We ran HSE06-D3(BJ) on r²SCAN+rVV10 geometries on a parallel bilayer of GaSe midway between AbbA BccB and AbbA CaaC stacking (at +2% biaxial strain, sites lettered from the bottom, anions in capitals) (remark: not checked against measurements; sensitive to the layer spacing, which this method didn't relax) and found that its sliding energy measured from the AbbA BccB registry is 22.92 meV per unit cell.

We ran LDA on a bilayer of GaSe-type In2SSe (S-In-In-Se from the bottom) in AbbA CaaC stacking (stacking written from the bottom layer up, anion sites capitalized) (remark: not checked against measurements) and found that its sliding energy measured from the AbbA BccB registry is 2.71 meV per unit cell, its vdW gap d$_{vdW}$ (atomic plane to atomic plane) is 2.853 Å, its electrostatic potential jump from the vacuum below to the vacuum above is 333.2 mV, its interlayer shear mode frequency in the rigid-layer approximation is 14.7 cm⁻¹ and its layer-breathing phonon frequency with the layers treated as rigid is 25.8 cm⁻¹.

We ran r²SCAN+rVV10 on a bilayer of GaSe-type GaInS2 (S-Ga-In-S from the bottom) in AbbA CaaC stacking (stacking written from the bottom layer up, anion sites capitalized) (remark: not checked against measurements) and found that its sliding energy measured from the AbbA BccB registry is 3.12 meV per unit cell, its electrostatic potential jump from the vacuum below to the vacuum above is -788.0 mV and its interlayer electron transfer (bottom to top) is -0.91 ×10¹² cm⁻².